compound	symmetry	theory	elastic constant C33 [GPa]	elastic constant C44 [GPa]	Poisson's ratio (Hill average)	longitudinal speed of sound in a polycrystal [km/s]	transverse speed of sound in a polycrystal [km/s]	elastic Debye temperature [K]
Ba2AgAs	R-3m	PBEsol	25.22	16.50	0.280	2.770	1.531	151.2